Computed values

## diamond cubic Si (space group Fd-3m), Zn on Si's site next to a vacancy of Si, charge -1, spin 1/2, about Cs symmetry, nucleus: Si with 3 Si at 2.36 to 2.39 Å and 1 Zn at 2.78 Å, with the most spin
hybrid DFT (HSE06) results
remark: the isotropic part lacks core polarization
²⁹Si A-tensor principal component of least magnitude: -242 MHz
median-magnitude eigenvalue of A(²⁹Si): -243 MHz
²⁹Si HF tensor principal value A_ii (largest in magnitude): -311 MHz

## 4H-silicon carbide, nitrogen in an interstitial position, 4H polytype, charge 0, spin 1/2, about Cs symmetry, nucleus: Si with 4 C at 1.85 to 1.89 Å, 4.4 Å from the atom with the most spin, mean of 2 alike
hybrid DFT (HSE06) results
remark: the isotropic part lacks core polarization
²⁹Si A-tensor principal component of least magnitude: -11.5 MHz
median-magnitude eigenvalue of A(²⁹Si): -11.5 MHz
²⁹Si HF tensor principal value A_ii (largest in magnitude): -15.6 MHz

## low quartz (silicon dioxide), silver incorporated on the silicon sublattice, charge 0, spin 1/2, about C2 symmetry, nucleus: Si with 4 O at 1.61 to 1.65 Å, 1.65 Å from the atom with the most spin, mean of 2 alike
hybrid DFT (HSE06) results
remark: HSE06, which gave the structure, may spread the hole too far; the isotropic part lacks core polarization
²⁹Si A-tensor principal component of least magnitude: 16.6 MHz
median-magnitude eigenvalue of A(²⁹Si): 21.2 MHz
²⁹Si HF tensor principal value A_ii (largest in magnitude): 21.7 MHz

## β-silicon nitride (space group P6_3/m), carbon incorporated on the nitrogen sublattice complexed with phosphorus incorporated on the silicon sublattice, charge -1, spin 1/2, on the N site with 3 Si at a mean 1.74 Å, about Cs symmetry, nucleus: Si with 4 N at 1.71 to 1.74 Å, 5.87 Å from the atom with the most spin, mean of 2 alike
hybrid DFT (HSE06) results
remark: this charge is never the stable one; the isotropic part lacks core polarization
²⁹Si A-tensor principal component of least magnitude: -15.0 MHz
median-magnitude eigenvalue of A(²⁹Si): -15.1 MHz
²⁹Si HF tensor principal value A_ii (largest in magnitude): -17.6 MHz

## orthorhombic Si2N2O (disilicon dinitride oxide) (space group Cmc2_1), vacant silicon site, charge +1, spin 1/2, about C1 symmetry, nucleus: Si with 1 O at 1.62 Å and 3 N at 1.71 to 1.74 Å, 3.49 Å from the atom with the most spin
hybrid DFT (HSE06) results
remark: the state is in doubt; the isotropic part lacks core polarization
²⁹Si A-tensor principal component of least magnitude: 6.54 MHz
median-magnitude eigenvalue of A(²⁹Si): 7.31 MHz
²⁹Si HF tensor principal value A_ii (largest in magnitude): 7.64 MHz